A surface Ir atom (bonded to O and 9 Ir, and to I of the adsorbate; 1.2 Å below the adsorbate-free surface's top heavy atom; one of 2 alike) beside intact adsorbed TiI4 on Ir(111) with a quarter monolayer of O adsorbed at fcc hollows in a (2×2) pattern (θ = 0.98 nm⁻²) was studied in r²SCAN on r²SCAN+rVV10 geometries (remark: at best metastable, as a reacted form is lower; a bond of the surface opens), where its Bader charge of Ir (ground state) equals 0.21 e and its Bader charge of Ir (with the core hole, counting its charge) equals 0.05 e.